DFT results

When H_i-C_O in monoclinic HfO2 (P2_1/c, No. 14) (3-fold Hf-coordinated O site, mean distance 2.08 Å, total magnetic moment 0 μB for q = +3 and 1 μB for q = +2, metastable configuration for q = +3) is calculated with hybrid DFT (HSE06) (remark: it has rearranged away from the named sites; one charge is never the lowest (negative U); the host also self-traps holes; such energies were too low in their lab check), the vertical emission energy for radiative capture of a hole by the defect in charge state +2 is 0.30 eV.